Calculated properties

Task: estimate the HSE result for the (001) surface plane of hafnium titanium nitride Hf4TiN5 in I4/m (6.7 Å film).
Answer: theoretical band gap 0.0 eV